a hydrogen-like model (on r2SCAN+rVV10's band mass) run on Cu2HgGeTeSe3 (Cm), H interstitial (remark: a hydrogen-like estimate) finished: depth of the defect donor level from the conduction band edge (HSE06 hybrid functional) = 0.00 eV, deepest defect transition level measured from the nearer of the VBM and CBM (HSE06) = 0.00 eV
the study of a defect in HSE06 (with r2SCAN's lattice and size correction) run on wadsleyite (Mg2SiO4) (Imma), N atom occupying an O lattice site finished: depth of the defect donor level from the conduction band edge (HSE06 hybrid functional) = 5.40 eV, HSE06 defect acceptor level above the VBM = 2.87 eV, deepest defect transition level measured from the nearer of the VBM and CBM (HSE06) = 2.87 eV
the study of a defect in HSE06 (on r2SCAN+rVV10's structures) run on CsHgCl3 (P32), S on Cl's site finished: depth of the defect donor level from the conduction band edge (HSE06 hybrid functional) = 0.91 eV, HSE06 defect acceptor level above the VBM = 1.28 eV, deepest defect transition level measured from the nearer of the VBM and CBM (HSE06) = 0.91 eV
the study of a defect in HSE06 (with r2SCAN's lattice and size correction) run on BeAl4GeN6 (P2_1), N monovacancy finished: depth of the defect donor level from the conduction band edge (HSE06 hybrid functional) = 1.80 eV, HSE06 defect acceptor level above the VBM = 3.95 eV, deepest defect transition level measured from the nearer of the VBM and CBM (HSE06) = 1.80 eV